First-principles data

compound & symmetry & system & functional & remark & result \\
\hline
beta-MoB & Cmcm & (100) surface, 4.7 Å film & DFT-r2SCAN & - & average nearest-neighbor distance ⟨dNN⟩ 2.022 Å; slab thickness between the outermost nuclei 2.993 Å; closest atom–atom distance 1.779 Å \\
Nb6RuIn & Pm-3 & - & MS-B86bl & - & electronic DOS in a window of about ±0.4 eV centered on the Fermi energy 0.764 states/eV per atom \\
SrCa2TeO6 & R-3 & neutral strontium-on-calcium antisite (SrCa), 40-atom cell & GW (G₀W₀@PBEsol) & - & theoretical maximum bandgap in the neighbourhood of the Fermi energy 5.538 eV; theoretical ε(lowest unoccupied) − ε(highest occupied) 5.538 eV \\
HfPtGe & P-62m & - & DFT (LDA) & - & electronic DOS in a window of about ±0.4 eV centered on the Fermi energy 0.408 states/eV per atom \\
Ba2SrIn2As4 & C2/m & (010) face, 8.7 Å film & DFT (LDA) & doubtful: it includes the strain energy of another functional's geometry & specific surface energy 0.8 J/m^2 \\
Ca2TiPd3Sb4 & C222 & tin-for-antimony substitution (SnSb) (site 1 of 3), 1 in 12 & AM05 & - & electronic DOS in a window of about ±0.4 eV centered on the Fermi energy 0.481 states/eV per atom; DOS spin polarization near EF 1.76 %; maximum spin magnetic moment on a single atom 0.060 μB \\
BaIrRhP2 & I-4m2 & - & BLYP & - & electronic DOS in a window of about ±0.2 eV centered on the Fermi energy 0.564 states/eV per atom \\
Ga6Te2Se3S & Cm & two-dimensional crystal, 2 layers & revTPSS & doubtful & ionisation energy 5.5 eV \\
Mg2PtPd3 & Cmmm & neutral boron at an interstitial site (B_i), 36-atom cell & DFT-HSE06 & - & electronic DOS in a window of about ±0.4 eV centered on the Fermi energy 0.289 states/eV per atom \\
Zr3SnTe8 & P63mc & neutral missing zirconium atom (VZr), 24-atom cell & DFT-r2SCAN & - & electronic DOS in a window of about ±0.4 eV centered on the Fermi energy 0.343 states/eV per atom \\
In2BiSbO8 & Immm & - & SevenNet-0 (machine-learned potential) & - & polycrystalline transverse sound velocity 2.819 km s⁻¹; ΘD (elastic) 395.0 K \\
TlCuTiTe3 & P21/m & (010) face, 7.8 Å film & DFT-r2SCAN & - & ionisation energy 5.1 eV \\
BaCu2HfSe4 & I222 & (001) surface, 8.5 Å film & DFT-HSE06 & - & theoretical lowest direct bandgap 3.058 eV \\
HfPt4S4Se6 & Cm & - & MACE-MPA-0+D3(BJ) (machine-learned potential) & without LO-TO splitting & maximum zone-center phonon frequency (no LO-TO splitting) 328 cm^-1 \\
In2AsSb & I-42d & (110) face, 13.4 Å film & DFT-r2SCAN & - & electron affinity χ 4.1 eV \\
Y3CoAl3Sn2 & P31m & - & DFT-PBEsol & - & unit-cell parameter a 7.146 Å; c-axis length 4.226 Å \\